{"formula": "GaN(0001) with 0.75 ML OH + 0.25 ML H2O on the surface Ga atoms", "case": "reaction O-H* + Ru(tmm)(CO)3 → O-Ru(CO)3(tmm·H)* (Ru(tmm)(CO)3 = tricarbonyl(trimethylenemethane)ruthenium), A = 1.05 nm², P = 10 Pa", "xc": "transition-state theory on ωB97M-V//r2SCAN+rVV10", "remark": "r2SCAN+rVV10 missed its lab check on sticking probabilities; other bonds change too; the polar slab has an unscreened field; the slab has a lower form; with estimated vibrations", "Arrhenius activation energy at 250 °C, relative to the adsorbed state [eV]": 1.19, "lg(k/s⁻¹) for the reaction starting from the adsorbed state, 250 °C": 0.5, "log10(forward TOF / s⁻¹) at 250 °C, without the back reaction": -8.3}
{"formula": "bare Mo(110)", "case": "reaction Ta(NtBu)(NMe2)3 → C10H26N4Ta* + H* (by C-H scission; Ta(NtBu)(NMe2)3 = (tert-butylimido)tris(dimethylamido)tantalum) at a full inhibitor layer of butanethiol (bound by BuSH → C4H9S* + ½ H2; 5.9 per nm²), 1.54 nm² cell, gas at 10 Pa", "xc": "transition-state theory on rev-vdW-DF2//r2SCAN+rVV10", "remark": "not checked against measurements; from a constrained structure, not a true saddle; the inhibitors move aside, over an unknown barrier; with estimated vibrations", "Arrhenius activation energy at 250 °C, relative to the adsorbed state [eV]": 6.60, "lg(k/s⁻¹) for the reaction starting from the adsorbed state, 250 °C": -53.9, "log10 γ (γ = reaction probability per collision) at 250 °C": -69.5}
{"formula": "bare ruthenium(0001)", "case": "reaction Ru(EtCp)2 → C14H17Ru* + H* (by C-H scission; Ru(EtCp)2 = bis(ethylcyclopentadienyl)ruthenium) at a full inhibitor layer of phenylphosphonic acid (bound by PhPO3H2 → PC6H6O3* + ½ H2; 1.9 per nm²), less one molecule per cell,, A = 1.57 nm², P = 10 Pa", "xc": "transition-state theory on r2SCAN+rVV10", "remark": "not checked against measurements; with estimated vibrations", "Arrhenius activation energy at 250 °C, relative to the adsorbed state [eV]": 0.07, "log₁₀ of the Arrhenius prefactor for the surface reaction starting from the adsorbed state, in s⁻¹, at 250 °C": 13.1, "lg(k/s⁻¹) for the reaction starting from the adsorbed state, 250 °C": 12.5, "log10 of the back-reaction rate constant in s⁻¹ at 250 °C": 6.5, "log10 γ (γ = reaction probability per collision) at 250 °C": 0.0}
{"formula": "amorphous SiO2 surface with an OH density of 4.1 nm⁻²", "case": "reaction O-H* + Ru(EtCp)2 → O-Ru(EtCp)* + EtCpH (Ru(EtCp)2 = bis(ethylcyclopentadienyl)ruthenium) at a full inhibitor layer of (dimethylamino)dimethyl(octyl)silane (bound by SiMe2(nOct)(NMe2) + H* → SiC10H23* + C2H7N; 2.8 per nm²), less one molecule per cell,, A = 1.45 nm², P = 10 Pa", "xc": "transition-state theory on r2SCAN+rVV10", "remark": "not checked against measurements; an unconfirmed saddle; one patch of a glass that a learned potential made; the reference layer relaxed to a lower form; the slab has a lower form; with estimated vibrations", "Arrhenius activation energy at 250 °C, relative to the adsorbed state [eV]": 2.09, "log₁₀ of the Arrhenius prefactor for the surface reaction starting from the adsorbed state, in s⁻¹, at 250 °C": 11.1, "lg(k/s⁻¹) for the reaction starting from the adsorbed state, 250 °C": -9.1, "log10 of the back-reaction rate constant in s⁻¹ at 250 °C": 9.3, "log10 γ (γ = reaction probability per collision) at 250 °C": -20.4}
{"formula": "bare copper(111)", "case": "reaction RuO4 → RuO3* + O* at a full inhibitor layer of isopropanol (bound by iPrOH → C3H7O* + ½ H2; 3.4 per nm²), A = 1.48 nm², P = 10 Pa", "xc": "transition-state theory on optB88-vdW//r2SCAN+rVV10", "remark": "not checked against measurements; the inhibitors move aside, over an unknown barrier; with estimated vibrations", "Arrhenius activation energy at 250 °C, relative to the adsorbed state [eV]": 0.92, "lg(k/s⁻¹) for the reaction starting from the adsorbed state, 250 °C": 4.3, "log10 of the back-reaction rate constant in s⁻¹ at 250 °C": 6.4, "log10(forward TOF / s⁻¹) at 250 °C, without the back reaction": 4.0}
{"formula": "amorphous HfO2 surface with an OH density of 6.7 nm⁻²", "case": "reaction O-H* + Hf(NMe2)4 → O-Hf(NMe2)3* + HNMe2 (Hf(NMe2)4 = tetrakis(dimethylamido)hafnium) at a full inhibitor layer of CF3C2H4SH (bound by CF3C2H4SH + OH* → C3H4SF3* + H2O; 3.3 per nm²), A = 1.19 nm², P = 10 Pa", "xc": "transition-state theory on rev-vdW-DF2//r2SCAN+rVV10", "remark": "not checked against measurements; an unconfirmed saddle; one patch of a glass that a learned potential made; with estimated vibrations", "Arrhenius activation energy at 250 °C, relative to the adsorbed state [eV]": 0.88, "lg(k/s⁻¹) for the reaction starting from the adsorbed state, 250 °C": -1.3, "log10 of the back-reaction rate constant in s⁻¹ at 250 °C": 10.7, "log10 γ (γ = reaction probability per collision) at 250 °C": -14.8}
{"formula": "bare Pt(111)", "case": "reaction MoCl5 → MoCl4* + Cl* at a full inhibitor layer of butanethiol (bound by BuSH → C4H9S* + ½ H2; 5.4 per nm²), less one molecule per cell,, 1.67 nm² cell, gas at 10 Pa", "xc": "transition-state theory on rev-vdW-DF2//r2SCAN+rVV10", "remark": "not checked against measurements; from a constrained structure, not a true saddle; the inhibitors move aside, over an unknown barrier; with estimated vibrations", "Arrhenius activation energy at 400 °C, relative to the adsorbed state [eV]": 0.77, "lg(k/s⁻¹) for the reaction starting from the adsorbed state, 400 °C": 7.4, "log10 of the back-reaction rate constant in s⁻¹ at 400 °C": 6.3, "log10(forward TOF / s⁻¹) at 400 °C, without the back reaction": 2.1}
{"formula": "bare tungsten(110)", "case": "reaction [C6H5N]H* + Ta(NMe2)5 → [C6H5N]Ta(NMe2)4* + HNMe2 (Ta(NMe2)5 = pentakis(dimethylamido)tantalum) at a full inhibitor layer of aniline (bound by aniline → C6H6N* + ½ H2; 2.7 per nm²), A = 1.48 nm², P = 10 Pa", "xc": "transition-state theory on r2SCAN+rVV10", "remark": "not checked against measurements; with estimated vibrations", "Arrhenius activation energy at 250 °C, relative to the adsorbed state [eV]": 1.78, "log₁₀ of the Arrhenius prefactor for the surface reaction starting from the adsorbed state, in s⁻¹, at 250 °C": 9.6, "lg(k/s⁻¹) for the reaction starting from the adsorbed state, 250 °C": -7.6, "log10 of the back-reaction rate constant in s⁻¹ at 250 °C": 7.5, "log10 γ (γ = reaction probability per collision) at 250 °C": -18.4}
{"formula": "Mo native oxide, modeled as a-MoO3 with 4.1 OH/nm²", "case": "reaction O-H* + MoO2Cl2 → O-MoO2Cl* + HCl at a full inhibitor layer of pyridine (bound by pyridine → C5H4N* + H*; 2.0 per nm²), A = 1.46 nm², P = 10 Pa", "xc": "transition-state theory on HSE06-D3(BJ)//r2SCAN+rVV10", "remark": "not checked against measurements; a structure isn't fully relaxed; from a constrained structure, not a true saddle; its electronic state is in doubt; one patch of a glass that a learned potential made; with estimated vibrations", "Arrhenius activation energy at 400 °C, relative to the adsorbed state [eV]": 0.71, "lg(k/s⁻¹) for the reaction starting from the adsorbed state, 400 °C": 7.4}
{"formula": "amorphous Al2O3 with no terminating surface groups", "case": "reaction Ru(PhEt)(Et-chd) → Ru(PhEt)* + Et-chd (Ru(PhEt)(Et-chd) = (1-ethyl-1,4-cyclohexadiene)(ethylbenzene)ruthenium), A = 1.11 nm², P = 10 Pa", "xc": "transition-state theory on HSE06-D3(BJ)//r2SCAN+rVV10", "remark": "r2SCAN+rVV10 missed its lab check on sticking probabilities; a higher saddle may lie on the way; a lower path may exist; crowded by its periodic images; includes a rearrangement of the surface; one patch of a glass that a learned potential made; the saddle may be that of another motion", "Arrhenius activation energy at 250 °C, relative to the adsorbed state [eV]": 1.77, "lg(k/s⁻¹) for the reaction starting from the adsorbed state, 250 °C": -1.3}
{"formula": "amorphous Si3N4 with surface densities of 4.3 NH2 and 4.3 NH per nm²", "case": "reaction Ru(acac)2(CO)2 → RuC12H14O6* (in which the surface's Si-N bond parts; Ru(acac)2(CO)2 = bis(acetylacetonato)dicarbonylruthenium), A = 2.33 nm², P = 10 Pa", "xc": "transition-state theory on rev-vdW-DF2//r2SCAN+rVV10", "remark": "this method missed its lab check on sticking probabilities; its edge-sharing tetrahedra may be unusually reactive; one patch of a glass that a learned potential made; the slab has a lower form", "Arrhenius activation energy at 250 °C, relative to the adsorbed state [eV]": 1.34, "lg(k/s⁻¹) for the reaction starting from the adsorbed state, 250 °C": -1.9, "log10 of the back-reaction rate constant in s⁻¹ at 250 °C": 1.1, "log10(forward TOF / s⁻¹) at 250 °C, without the back reaction": -10.1}
{"formula": "Si(100)-(2×1), with one H on each dimer atom, carrying the product of Mo(MeCp)(CO)2(NO) → Mo(MeCp)(CO)(NO)* + CO", "case": "reaction MoH(MeCp)(CO)(NO)* + H2 → MoH2(CO)(NO)* + MeCpH, A = 1.18 nm², P = 10 Pa", "xc": "transition-state theory on r2SCAN+rVV10", "remark": "not checked against measurements; a lower path may exist", "Arrhenius activation energy at 250 °C, relative to the adsorbed state [eV]": 1.46, "log₁₀ of the Arrhenius prefactor for the surface reaction starting from the adsorbed state, in s⁻¹, at 250 °C": 9.1, "lg(k/s⁻¹) for the reaction starting from the adsorbed state, 250 °C": -5.0, "log10(forward TOF / s⁻¹) at 250 °C, without the back reaction": -11.9}